Computed values

DD-RSH-CAM with spin-orbit coupling predicts that gamma-In2Se3 (P61) has a theoretical DD-RSH-CAM direct–fundamental gap difference Eg,dir − Eg of 0.00 eV.
r2SCAN+rVV10 predicts that Cl₂Re₃Te₄Tl (P1̄) has a volume per atom of 26.3 Å³/atom.